YSc2Al3N6 [C2/m], +2% biaxial strain in the (001) plane, other dimensions held; DFT (PBEsol); m_e* 0.37 m_e
Ba2LaTaO6 [C2/m], +2% biaxial strain in the (001) plane, other dimensions held; DFT (PBEsol) (remark: doubtful); m_e* 0.76 m_e
Cd1 O8 W2 Zn1 [P2]; DFT (PBE) (remark: doubtful); m_e* 1.69 m_e
O6 Sn1 Sr2 Zr1 [P4/mmm]; r2SCAN meta-GGA; m_e* 0.33 m_e
Cl2 Cs2 F4 Si1 [I4/mmm], (110) in-plane biaxial strain of -1%; r2SCAN meta-GGA; m_e* 0.51 m_e
Al3 B5 N8 [Imm2], under 3 GPa; rev-vdW-DF2; m_e* 0.83 m_e
Al2 Lu1 O6 Y1 [I-42m]; DFT (PBEsol); m_e* 0.68 m_e
gamma-magnesium hydride, (001) in-plane biaxial strain of -2%; vdW-DF-cx; m_e* 0.52 m_e
Ge1 Se4 Sn1, freestanding sheet, isotropic in-plane strain of +1.2%; DFT (PBEsol) (remark: doubtful: the gap is so narrow that the bands may be inverted); m_e* 0.36 m_e
YAlN2 [P3m1]; DFT (PBE); m_e* 0.34 m_e
yttrium orthoaluminate (YAlO3) [I4/mcm]; DFT (PBEsol); m_e* 0.63 m_e
Mo2 Se3 Te1 [Imm2], (010) in-plane biaxial strain of +1.5%; rev-vdW-DF2; m_e* 0.71 m_e
LaYBr3Cl3 [P-6], +2.25% biaxial strain in the (0001) plane, other dimensions held; DFT (PBE) (remark: doubtful); m_e* 5.08 m_e
spinel cadmium aluminate [Fd-3m]; DFT (PBEsol); m_e* 0.30 m_e
F5 Mg1 Sb1 [P21/c], (010) in-plane biaxial strain of +1.6%; r2SCAN meta-GGA; m_e* 0.91 m_e
S3 Sb4 Te3, freestanding sheet; PBE+D3(BJ); m_e* 0.15 m_e